When La₁₁Ag₉Au₄ [Cmmm] is calculated with r2SCAN meta-GGA, the mean atomic volume is 26.8 Å3/atom. When LaTe2 [P4/nmm] is calculated with r2SCAN+rVV10, the λ_dip (reflectance) is 660 nm and the reflectivity at the dip is 24 %.